DD-PBE0 on HSE06 geometries predicts that an oxygen interstitial defect ($\mathrm{O_{i}}$) in 4H-silicon carbide (4H polytype, charge -1, spin 1/2, about Cs symmetry, nucleus: C with 4 Si at 1.86 to 1.87 Å, 1.86 Å from the atom with the most spin, mean of 2 alike) (remark: this charge is never the stable one; probably depends on the cell's size) has a ¹³C isotropic hyperfine parameter a$_{iso}$ of 31.3 MHz, a dipolar part of the ¹³C hyperfine interaction, (A∥ − A$_{iso}$)/2 of 0.81 MHz and a net unpaired spin inside the atomic Voronoi polyhedron of 0.027 electrons.

PBEsol on HSE06 geometries gives the arsenic–vacancy pair (VC–AsC) in diamond (carbon) (charge +1, spin 1, about D3d symmetry, nucleus: C with 4 C at 1.54 to 1.56 Å, 2.46 Å from the atom with the most spin, mean of 6 alike) a ¹³C isotropic hyperfine parameter a$_{iso}$ of 2.57 MHz, a dipolar part of the ¹³C hyperfine interaction, (A∥ − A$_{iso}$)/2 of 1.07 MHz and a net unpaired spin inside the atomic Voronoi polyhedron of 0.015 electrons.